Q: What does r2SCAN with semicore states give for an O atom (bonded to 1 In and 2 Ga at 1.84 to 2.07 Å) in a-In-Ga-O (cation ratio In:Ga = 1:5) (quenched structure 7, no defects) (remark: such values missed their lab check; a learned potential made the glass)?
A: The ¹⁷O quadrupolar coupling constant C_Q is 4.71 MHz.

Q: What does LAK on r2SCAN geometries give for an O atom (of a hydroxyl; neighbours Ga at 1.85 Å (which has 4 O), Zn at 2.13 Å (5 O); H at 0.981 Å; 0.98 Å from the defect) at interstitial H (charge -1; as a hydroxyl; nearest metals Ga at 2.3 Å, Ga at 2.5 Å, Ga at 2.6 Å, Zn at 2.7 Å and Ga at 2.9 Å) in a-Ga-Zn-O (cation ratio Ga:Zn = 5:1) (remark: such values missed their lab check; a learned potential made the glass; metals trap two of the electrons)?
A: The ¹⁷O quadrupolar coupling constant C_Q is 6.30 MHz and the asymmetry η_Q of the quadrupole coupling tensor is 0.49.

Task: estimate the LAK on r2SCAN geometries result for an O atom (neighbours Zn at 1.93 Å (which has 5 O), Zn at 1.95 Å (4 O), Ga at 2.05 Å (5 O), In at 2.47 Å (4 O); 3.47 Å from the defect) at an O vacancy (charge 0; the missing O was bonded to 1 In, 1 Ga and 1 Zn; nearest metals Ga at 1.5 Å, In at 1.8 Å, Zn at 2.5 Å, Ga at 3.3 Å and Ga at 3.5 Å) in amorphous In-Ga-Zn oxide (In:Ga:Zn = 1:4:1) (remark: such values missed their lab check; a learned potential made the glass).
Answer: ¹⁷O quadrupolar coupling constant C_Q -2.38 MHz and asymmetry η_Q of the quadrupole coupling tensor 0.77

Q: What does r²SCAN give for an O atom (bonded to 3 In and 1 Zn; 2.80 Å from the defect) at an O vacancy holding two H (charge 0; as two H on metals; the missing O was bonded to 2 In and 1 Ga; nearest metals In at 1.8 Å, In at 2.1 Å, Ga at 2.9 Å, In at 3.2 Å and In at 3.5 Å) in amorphous In-Ga-Zn oxide (In:Ga:Zn = 10:1:1) (remark: such values missed their lab check; a learned potential made the glass)?
A: The ¹⁷O quadrupolar coupling constant C_Q is 3.70 MHz and the asymmetry η_Q of the quadrupole coupling tensor is 0.27.

Q: What does LAK on r2SCAN geometries give for an O atom (bonded to 1 In and 2 Ga at 1.91 to 2.10 Å) in amorphous In-Ga oxide (In:Ga = 2:1) (defect-free, quenched sample 4) (remark: such values missed their lab check; a learned potential made the glass)?
A: The ¹⁷O quadrupolar coupling constant C_Q is 4.10 MHz.

Q: What does LAK on r2SCAN geometries give for an O atom (bonded to 1 In and 2 Zn; 2.97 Å from the defect) at interstitial H (charge -1; as H on metal; nearest metals Zn at 1.6 Å, Zn at 1.7 Å, Zn at 2.8 Å, Zn at 3.1 Å and Zn at 3.2 Å) in amorphous In-Zn oxide (In:Zn = 1:3) (remark: such values missed their lab check; a learned potential made the glass; usually not the lowest form at this charge; includes a lasting rearrangement of the glass)?
A: The ¹⁷O quadrupolar coupling constant C_Q is 3.88 MHz.

Q: What does LAK on r2SCAN geometries give for an O atom (bonded to 2 In and 1 Ga; 2.89 Å from the defect) at an O vacancy holding two H (charge +2; as one H on metal and a hydroxyl; the missing O was bonded to 3 Ga; nearest metals Ga at 1.8 Å, Ga at 2.3 Å, Ga at 2.7 Å, Ga at 3.0 Å and Ga at 3.0 Å) in amorphous In-Ga oxide (In:Ga = 1:2) (remark: such values missed their lab check; a learned potential made the glass; the sign means little, as η is near 1)?
A: The ¹⁷O quadrupolar coupling constant C_Q is 4.18 MHz.

Q: What does LAK on r2SCAN geometries give for an O atom (of a hydroxyl; neighbours Ga at 1.88 Å (which has 4 O), In at 2.15 Å (6 O); H at 0.988 Å; 0.99 Å from the defect) at interstitial H (charge +1; as a hydroxyl; nearest metals Ga at 2.4 Å, In at 2.5 Å, Ga at 2.5 Å, Ga at 2.8 Å and Ga at 3.0 Å) in amorphous oxide with a metal composition of In:Ga:Zn = 2:3:1 (remark: such values missed their lab check; a learned potential made the glass; includes a lasting rearrangement of the glass; the sign means little, as η is near 1)?
A: The ¹⁷O quadrupolar coupling constant C_Q is -5.51 MHz and the asymmetry η_Q of the quadrupole coupling tensor is 0.86.

Q: What does LAK on r2SCAN geometries give for an O atom (bonded to 4 Zn; 3.94 Å from the defect) at an O vacancy holding one H (charge +1; as H on metal; the missing O was bonded to 1 Ga and 3 Zn; nearest metals Ga at 1.8 Å, Zn at 2.3 Å, Zn at 2.4 Å, Zn at 2.5 Å and Zn at 3.6 Å) in a-Ga-Zn-O (cation ratio Ga:Zn = 1:2) (remark: such values missed their lab check; a learned potential made the glass)?
A: The ¹⁷O quadrupolar coupling constant C_Q is -1.68 MHz.

Task: estimate the r²SCAN result for an O atom (bonded to 1 Ga and 2 Zn; 3.15 Å from the defect) at an O vacancy holding one H (charge +1; as H on metal; the missing O was bonded to 4 Zn; nearest metals Zn at 1.6 Å, Zn at 2.0 Å, Zn at 2.1 Å, Zn at 2.9 Å and Zn at 3.5 Å) in a-Ga-Zn-O (cation ratio Ga:Zn = 1:5) (remark: such values missed their lab check; a learned potential made the glass).
Answer: ¹⁷O quadrupolar coupling constant C_Q 5.12 MHz and asymmetry η_Q of the quadrupole coupling tensor 0.41

Q: What does HSE06 on r2SCAN geometries give for an O atom (bonded to 1 Ga and 3 Zn; 3.04 Å from the defect) at an O vacancy with one H 2.5 Å away (charge -1; as H on metal; the missing O was bonded to 1 Ga and 2 Zn; the metals nearest to the vacant site are Zn at 1.3 Å, Ga at 1.7 Å, Ga at 2.8 Å, Zn at 2.9 Å and Zn at 3.4 Å) in amorphous In-Ga-Zn oxide (In:Ga:Zn = 1:3:6) (remark: such values missed their lab check; a learned potential made the glass; metals trap two of the electrons, and in HSE06 such forms are almost never as stable as charge +1; the sign means little, as η is near 1)?
A: The ¹⁷O quadrupolar coupling constant C_Q is 3.04 MHz.

Task: estimate the LAK on r2SCAN geometries result for an O atom (bonded to 4 In at 2.08 to 2.31 Å) in amorphous In-Ga oxide (In:Ga = 3:1) (defect-free, quenched sample 5) (remark: such values missed their lab check; a learned potential made the glass).
Answer: ¹⁷O quadrupolar coupling constant C_Q -1.37 MHz

Task: estimate the LAK on r2SCAN geometries result for an O atom (bonded to 1 In, 1 Ga and 2 Zn; 2.98 Å from the defect) at an O vacancy with one H 2.6 Å away (charge -1; as H on metal; the missing O was bonded to 3 In and 1 Zn; the metals nearest to the vacant site are In at 1.8 Å, Zn at 2.3 Å, In at 2.3 Å, In at 2.6 Å and Zn at 2.8 Å) in amorphous oxide with a metal composition of In:Ga:Zn = 2:1:3 (remark: such values missed their lab check; a learned potential made the glass; it may ionize in a larger cell; metals trap two of the electrons, and in HSE06 such forms are almost never as stable as charge +1; the sign means little, as η is near 1).
Answer: ¹⁷O quadrupolar coupling constant C_Q -2.07 MHz

Q: What does r2SCAN with semicore states give for an O atom (bonded to 2 In and 2 Ga at 2.01 to 2.11 Å) in a-In-Ga-O (cation ratio In:Ga = 1:1) (quenched structure 6, no defects) (remark: such values missed their lab check; a learned potential made the glass)?
A: The ¹⁷O quadrupolar coupling constant C_Q is 2.18 MHz.

Q: What does LAK on r2SCAN geometries give for an O atom (bonded to 2 Ga and 1 Zn at 1.82 to 1.91 Å) in amorphous oxide with a metal composition of In:Ga:Zn = 1:2:1 (quenched structure 8, no defects) (remark: such values missed their lab check; a learned potential made the glass)?
A: The ¹⁷O quadrupolar coupling constant C_Q is 5.59 MHz.

Q: What does LAK on r2SCAN geometries give for an O atom (bonded to 2 Ga and 1 Zn; 3.08 Å from the defect) at an O vacancy holding one H (charge +1; as H on metal; the missing O was bonded to 2 Ga and 1 Zn; nearest metals Ga at 1.9 Å, Zn at 2.0 Å, Ga at 2.5 Å, Ga at 2.5 Å and Zn at 3.5 Å) in amorphous Ga-Zn oxide (Ga:Zn = 2:1) (remark: such values missed their lab check; a learned potential made the glass; includes a lasting rearrangement of the glass)?
A: The ¹⁷O quadrupolar coupling constant C_Q is 5.24 MHz.

Task: estimate the LAK on r2SCAN geometries result for an O atom (bonded to 3 Ga; 3.25 Å from the defect) at an O vacancy holding one H (charge -1; as H on metal; the missing O was bonded to 2 Ga and 1 Zn; nearest metals Ga at 1.9 Å, Zn at 2.1 Å, Ga at 2.6 Å, Zn at 3.0 Å and Zn at 3.1 Å) in amorphous Ga-Zn oxide (Ga:Zn = 1:1) (remark: such values missed their lab check; a learned potential made the glass; metals trap two of the electrons).
Answer: ¹⁷O quadrupolar coupling constant C_Q 4.54 MHz

Q: What does LAK on r2SCAN geometries give for an O atom (bonded to 4 In; 3.62 Å from the defect) at an O vacancy holding two H (charge +2; as one H on metal and a hydroxyl; the missing O was bonded to 1 In and 2 Zn; nearest metals Zn at 1.7 Å, In at 2.1 Å, Zn at 2.5 Å, In at 3.4 Å and In at 3.5 Å) in a-In-Zn-O (cation ratio In:Zn = 2:1) (remark: such values missed their lab check; a learned potential made the glass)?
A: The ¹⁷O quadrupolar coupling constant C_Q is 2.12 MHz.

Q: What does LAK on r2SCAN geometries give for an O atom (bonded to 4 Ga; 2.77 Å from the defect) at interstitial H (charge -1; as H on metal; nearest metals Ga at 1.6 Å, Ga at 2.8 Å, Ga at 2.9 Å, Ga at 3.0 Å and Ga at 3.2 Å) in Ga2O3 in the amorphous state (remark: such values missed their lab check; a learned potential made the glass; usually not the lowest form at this charge)?
A: The ¹⁷O quadrupolar coupling constant C_Q is 1.70 MHz.

Task: estimate the LAK on r2SCAN geometries result for an O atom (bonded to 1 In and 3 Zn; 3.86 Å from the defect) at interstitial H (charge -1; as H on metal; nearest metals Zn at 1.7 Å, In at 2.0 Å, Zn at 2.7 Å, In at 2.8 Å and Zn at 2.9 Å) in a-In-Zn-O (cation ratio In:Zn = 1:2) (remark: such values missed their lab check; a learned potential made the glass; usually not the lowest form at this charge; includes a lasting rearrangement of the glass).
Answer: ¹⁷O quadrupolar coupling constant C_Q 1.31 MHz

Task: estimate the LAK on r2SCAN geometries result for an O atom (bonded to 3 In; to 4 In without the defect; 2.95 Å from the defect) at interstitial H (charge -1; as H on metal; nearest metals In at 1.8 Å, In at 1.9 Å, In at 2.8 Å, Ga at 3.1 Å and In at 3.5 Å) in amorphous In-Ga-Zn oxide (In:Ga:Zn = 5:1:6) (remark: such values missed their lab check; a learned potential made the glass; usually not the lowest form at this charge; includes a lasting rearrangement of the glass).
Answer: ¹⁷O quadrupolar coupling constant C_Q 3.73 MHz

Q: What does LAK on r2SCAN geometries give for an O atom (bonded to 2 In and 1 Zn; 3.14 Å from the defect) at an O vacancy holding two H (charge 0; as two H on metals; the missing O was bonded to 3 In and 1 Zn; nearest metals In at 2.2 Å, Zn at 2.2 Å, In at 2.3 Å, In at 2.5 Å and Ga at 3.2 Å) in amorphous oxide with a metal composition of In:Ga:Zn = 4:1:1 (remark: such values missed their lab check; a learned potential made the glass)?
A: The ¹⁷O quadrupolar coupling constant C_Q is 4.98 MHz.

Q: What does HSE06 on r2SCAN geometries give for an O atom (bonded to 2 In and 2 Zn; 3.03 Å from the defect) at an O vacancy (charge 0; the missing O was bonded to 2 In and 2 Zn; nearest metals Zn at 1.6 Å, In at 1.9 Å, In at 2.4 Å, Zn at 2.6 Å and Ga at 3.3 Å) in amorphous In-Ga-Zn oxide (In:Ga:Zn = 1:1:2) (remark: such values missed their lab check; a learned potential made the glass)?
A: The ¹⁷O quadrupolar coupling constant C_Q is 2.98 MHz.

Q: What does r²SCAN give for an O atom (bonded to 3 In and 1 Zn; to 2 In and 1 Zn without the defect; 2.63 Å from the defect) at interstitial H (charge -1; as H on metal; nearest metals Zn at 1.7 Å, Zn at 1.8 Å, Ga at 3.1 Å, Zn at 3.1 Å and Ga at 3.2 Å) in amorphous oxide with a metal composition of In:Ga:Zn = 3:2:1 (remark: such values missed their lab check; a learned potential made the glass; usually not the lowest form at this charge)?
A: The ¹⁷O quadrupolar coupling constant C_Q is 2.00 MHz and the asymmetry η_Q of the quadrupole coupling tensor is 0.85.

Q: What does r2SCAN with semicore states give for an O atom (bonded to 4 In at 2.13 to 2.27 Å) in In2O3 in the amorphous state (quenched structure 7, no defects) (remark: such values missed their lab check; a learned potential made the glass)?
A: The ¹⁷O quadrupolar coupling constant C_Q is 1.71 MHz.

Task: estimate the r2SCAN with semicore states result for an O atom (bonded to 4 Zn at 1.95 to 2.05 Å) in amorphous oxide with a metal composition of In:Ga:Zn = 1:1:4 (quenched structure 6, no defects) (remark: such values missed their lab check; a learned potential made the glass).
Answer: ¹⁷O quadrupolar coupling constant C_Q 2.21 MHz

Q: What does r²SCAN give for an O atom (bonded to 1 Ga and 2 Zn; 3.20 Å from the defect) at interstitial H (charge -1; as a hydroxyl; nearest metals Zn at 2.3 Å, Zn at 2.4 Å, In at 2.4 Å, Zn at 2.5 Å and Ga at 3.3 Å) in amorphous oxide with a metal composition of In:Ga:Zn = 2:1:2 (remark: such values missed their lab check; a learned potential made the glass; it may ionize in a larger cell; metals trap two of the electrons, and in HSE06 such forms are almost never as stable as charge +1)?
A: The ¹⁷O quadrupolar coupling constant C_Q is 4.82 MHz and the asymmetry η_Q of the quadrupole coupling tensor is 0.44.

Q: What does r²SCAN give for an O atom (bonded to 2 In, 1 Ga and 1 Zn; 2.72 Å from the defect) at an O vacancy holding one H (charge -1; as H on metal; the missing O was bonded to 3 In and 1 Zn; nearest metals In at 1.7 Å, Zn at 1.7 Å, In at 2.1 Å, In at 2.5 Å and Ga at 3.6 Å) in InGaZnO4 in the amorphous state (remark: such values missed their lab check; a learned potential made the glass; it may ionize in a larger cell; metals trap two of the electrons, and in HSE06 such forms are almost never as stable as charge +1; the sign means little, as η is near 1)?
A: The ¹⁷O quadrupolar coupling constant C_Q is 2.49 MHz and the asymmetry η_Q of the quadrupole coupling tensor is 0.97.

Q: What does LAK on r2SCAN geometries give for an O atom (bonded to 4 In; 3.96 Å from the defect) at interstitial H (charge -1; as a hydroxyl; nearest metals Zn at 2.4 Å, In at 2.6 Å, In at 2.9 Å, In at 3.0 Å and In at 3.0 Å) in amorphous In-Zn oxide (In:Zn = 5:1) (remark: such values missed their lab check; a learned potential made the glass; the structure isn't a minimum in HSE06; it may ionize in a larger cell; metals trap two of the electrons, and in HSE06 such forms are almost never as stable as charge +1; includes a lasting rearrangement of the glass)?
A: The ¹⁷O quadrupolar coupling constant C_Q is 1.34 MHz.

Task: estimate the HSE06 on r2SCAN geometries result for an O atom (bonded to 1 In, 1 Ga and 1 Zn; 3.76 Å from the defect) at an O vacancy holding one H (charge -1; as H on metal; the missing O was bonded to 3 In and 1 Zn; nearest metals In at 1.8 Å, In at 2.1 Å, Zn at 2.2 Å, In at 2.3 Å and Ga at 3.2 Å) in amorphous In-Ga-Zn oxide (In:Ga:Zn = 2:1:1) (remark: such values missed their lab check; a learned potential made the glass; it may ionize in a larger cell; metals trap two of the electrons, and in HSE06 such forms are almost never as stable as charge +1; the sign means little, as η is near 1).
Answer: ¹⁷O quadrupolar coupling constant C_Q 5.03 MHz